First-principles data

We ran rMS-RPBEl on a neutral W-site vacancy in Ta-W-Ru compound Ta2W2Ru in I4/mmm (25-atom cell) and found that its mean density of states in a window of roughly ±0.4 eV centred on EF is 0.617 states/eV per atom.

We ran PET-OMat-S (machine-learned potential) on the Ta-Ti-W-Mo compound Ta4TiWMo10 in Cmmm and found that its formation enthalpy is -0.14 eV per atom.

We ran HSE06 on the (100) face of Nb-Al compound Nb3Al2 in P4/mbm (13.9 Å film) and found that its workfunction is 4.18 eV.

We ran HSE06 on a neutral Al-site vacancy (next to 4 Sb) in ordered Ga0.4Al0.6As0.6Sb0.4 in Imm2 (30-atom cell, from the pure elements) (remark: doubtful: it includes the strain energy of another functional's geometry) and found that its formation energy E_f is 2.83 eV.

When a Ta-for-Nb substitution (site 2 of 2) in TiNb2SiC4 in P3m1 (1 in 8) is calculated with HSE06, the mean density of states in a window of roughly ±0.4 eV centred on EF is 0.307 states/eV per atom.

When a neutral P-on-Ag antisite in a sheet of Ag2CdP2S6 (33-atom cell) is calculated with HSE06 (remark: doubtful), the electron affinity (EA) is 3.80 eV.

We ran HSE06 on the Mg-Ni-Ag compound Mg2NiAg in P4/mmm (remark: doubtful: it includes the strain energy of another functional's geometry) and found that its formation enthalpy is -0.18 eV per atom.

When As substituting for P (site 5 of 6) in Ga3Al5P8 in Amm2 (1 in 16) is calculated with DD-PBE0, the calculated maximum bandgap in the neighbourhood of the Fermi energy is 2.171 eV and the calculated energy separation between the highest filled and lowest empty states is 2.171 eV.

When a Br-for-Te substitution (site 2 of 2) in Sc4GeTe3 in Cmmm (1 in 12) is calculated with r2SCAN, the unit cell dimension a is 8.264 Å, the lattice constant b is 11.60 Å, the unit-cell edge length c is 4.062 Å, the ⟨dNN⟩ (dopant site, 6-fold coordination) is 2.950 Å and the relative change in volume per atom is -0.618 %.

When the (100) face of cadmium mercury sulfide (CdHg2S3) in I-4m2 (4.1 Å film) is calculated with HISS+SOC, the electron affinity (EA) is 3.82 eV.

We ran PET-OMat-S (machine-learned potential) on a neutral S-site vacancy in La8GeTe4S3 in R-3m (32-atom cell, from the pure elements) and found that its formation energy E_f is 4.94 eV.

We ran HSE06@PBE on the (001) face of scheelite-type sodium perrhenate (8.7 Å film) and found that its calculated bandgap is 5.23 eV.

When the neutral C interstitial in W-Pd compound WPd4 in R-3m (35-atom cell, from the pure elements) is calculated with PET-OMAD-S (machine-learned potential), the formation energy E_f is 1.12 eV.

When a 2D form of HfSHBr in R3m (1 layer) is calculated with PBEsol (remark: doubtful), the ionization potential (IP) is 6.61 eV.

When a (100) film of MoIr8 (about 8 Å thick ({110} on the underlying cubic axes), with Pt for the outermost Ir) is calculated with PBEsol, the ⟨dNN⟩ is 2.647 Å, the thickness between the outermost atoms is 6.708 Å and the shortest interatomic distance between a substituted site and the remainder of the film is 2.628 Å.

When the (001) face of cesium aluminum selenide (CsAlSe2) in C2/c (22.2 Å film) is calculated with HSEsol, the electron affinity (EA) is 2.33 eV.